Compound, Symmetry, Case, experimental value, Method, Remark, Result
SrSnO3, Imma, +1.6% uniaxial strain along [100], -, GGA-PBE, -, strain energy per atom 2.085 meV atom⁻¹; uniaxial tensile stress (negative in compression) 3.219 GPa
hexagonal Li2HfMoO4, P-6m2, -, -, SevenNet-l3i5 (machine-learned potential), -, atomic volume 10 Å^3/atom
hexagonal WAsBr, P-6m2, on the lattice of WPBr, -, rev-vdW-DF2, -, density of states N(E) averaged over approximately E_F ± 0.2 eV 0.791 states/eV per atom
rhombohedral InGaO3, R-3, -0.5% uniaxial strain along [1-100], -, GGA-PBEsol, -, ⟨ε_⊥⟩ 0.186 %
AlBP2, P-6m2, -, -, PBE+D3(BJ), -, atomic volume 20 Å^3/atom
alpha-Ge3N4, -, -, Ge3N4 (phase not stated): formation enthalpy -65.3 kJ/mol (298 K), GGA-PBE, doubtful: it includes the strain energy of another functional's geometry, formation energy 0.0 eV atom⁻¹
orthorhombic Lu3TaO7, Cmmm, -, -, HSE06@PBE, -, computed direct band gap 4.915 eV
trigonal MgZnO2, P3m1, at 8 GPa, -, GGA-PBEsol, -, relative volume variation -5.307 %